Calculations on the gas-phase dissociative electron attachment e⁻ + Ge(NHMe)4 → Ge(NHMe)3 + NHMe⁻ with PBE0-D3(BJ)//ωB97X-D3(BJ) (remark: not checked against measurements) yield an E$_{th}$ (thermochemical, 0 K) of 2.96 eV.

With B2GP-PLYP-D3(BJ)//ωB97X-D3(BJ), we obtain for the gas-phase dissociative ionization e⁻ + InMe2(OH2) → InMe(OH2)⁺ + CH3 + 2 e⁻ (remark: not checked against measurements) an E$_{th}$ (thermochemical, 0 K) of 7.80 eV.

With B2GP-PLYP-D3(BJ)//ωB97X-D3(BJ), we obtain for the gas-phase dissociative electron attachment e⁻ + FeCp(CO) → Fe(CO) + Cp⁻ (remark: not checked against measurements; spin-contaminated; a ground state's spin is unsure) an E$_{th}$ (thermochemical, 0 K) of 1.80 eV.

Calculations on the gas-phase dissociative electron attachment e⁻ + Pt(MeCp)Me3 → Pt(MeCp)Me2 + CH3⁻ with r2SCAN-D4//ωB97X-D3(BJ) (remark: not checked against measurements) yield an E$_{th}$ (thermochemical, 0 K) of 2.18 eV.

With B2GP-PLYP-D3(BJ)//ωB97X-D3(BJ), we obtain for the gas-phase dissociative ionization e⁻ + SiEt(OMe) → SiEt⁺ + OCH3 + 2 e⁻ (remark: not checked against measurements) an E$_{th}$ (thermochemical, 0 K) of 11.45 eV.

Calculations on the electron-attachment-induced fragmentation of vapor-phase CoFCl$_{2}$ into CoCl$_{2}$⁻ and neutral F with r2SCAN-D4//ωB97X-D3(BJ) (remark: not checked against measurements) yield an E$_{th}$ (thermochemical, 0 K) of 0.96 eV.

Calculations on the gas-phase dissociative electron attachment e⁻ + Et2S2 → CH3CH2SS⁻ + C2H5 (parent molecule: diethyl disulfide) with CCSD(T)//ωB97X-D3(BJ) (remark: not checked against measurements) yield an E$_{th}$ (thermochemical, 0 K) of 0.72 eV.

With PBE0-D3(BJ)//ωB97X-D3(BJ), we obtain for the gas-phase dissociative electron attachment e⁻ + Ga(iPr)3 → Ga(iPr)2⁻ + iPr (remark: not checked against measurements) an E$_{th}$ (thermochemical, 0 K) of 1.59 eV.